## monoclinic BiNbO4 (space group C2/c)
DD-r²SCANH with spin-orbit coupling results
excess of the least direct gap over the band gap by DD-r2SCANH: 0.07 eV

## orthorhombic K2SiAs2 (space group Ibam)
DD-r²SCANH with spin-orbit coupling results
excess of the least direct gap over the band gap by DD-r2SCANH: 0.33 eV

## double perovskite Ba2MgUO6
DD-r²SCANH with spin-orbit coupling results
excess of the least direct gap over the band gap by DD-r2SCANH: 0.01 eV

## cubic ordered Cs0.75K0.25Au (space group Im-3m)
DD-r²SCANH with spin-orbit coupling results
excess of the least direct gap over the band gap by DD-r2SCANH: 0.00 eV